+2 charged peroxide defect (self-trapped holes) in amorphous indium gallium zinc oxide (In:Ga:Zn = 4:1:1), on atoms within a few Å of an O site at the top of the valence band, originally bonded to Ga at 1.83 Å, Zn at 1.94 Å, Zn at 2.10 Å, In at 2.17 Å, Fermi level at the conduction band minimum, against the perfect film by HSE06 (relaxed in HSE06) (remark: a learned potential made the glass; not checked against measurements, and a related check on crystals missed; one site in one model) → energy required to form the defect in charge state +2 2.67 eV
CH2CH on N-terminated ε-TaN(10-11) by optB88-vdW//rev-vdW-DF2 (remark: the same calculation in rev-vdW-DF2 missed its lab check) → formation energy relative to CH4(g) and H2(g) 0.82 eV